DFT results

We ran scalar-relativistic r²SCAN on an isolated pair of neutral As and Nb atoms (lowest electronic state found, classical scattering by the repulsive part of the potential, As striking Nb at rest, by laboratory energy) (remark: not checked against measurements) and found that its nuclear stopping cross-section ε_n at an incident energy of 181 eV is 402 eV Å², its nuclear stopping cross-section ε_n at an incident energy of 542 eV is 746 eV Å², its nuclear stopping cross-section ε_n at an incident energy of 1806 eV is 1320 eV Å² and its nuclear stopping cross-section ε_n at an incident energy of 5419 eV is 2130 eV Å².